Calculated properties

crystal; theory; result
CH₃Cl/Mo(110); rev-vdW-DF2; "zero-point energy change on adsorption (ΔZPE) 0.01 eV; total net Bader charge summed over the adsorbate atoms -0.13 e; ΔΦ (after minus before adsorption) at one adsorbate per 1.12 nm² -0.75 eV; highest unscaled harmonic adsorbate frequency ω_max 3105 1/cm"
MoO₂I₂ on Si-terminated hexagonal MoSi₂(101̄1); rev-vdW-DF2; "zero-point energy change on adsorption (ΔZPE) 0.02 eV; total net Bader charge summed over the adsorbate atoms -2.07 e; ΔΦ (after minus before adsorption) at one adsorbate per 1.07 nm² -0.16 eV; highest unscaled harmonic adsorbate frequency ω_max 605 1/cm"